Simulation summary

## (110)-oriented body-centered cubic tungsten surface, film 11.2 angstroms in thickness
WC results
remark: doubtful: it includes the strain energy of another functional's geometry
surface energy: 3.6 J/m²
experiment: W (Im-3m): mean surface energy 2.9 J/m² (crystal-vapor)

## NaI (Fm-3m), (110) surface, 9.1 Å film
PBEsol results
surface energy: 0.2 J/m²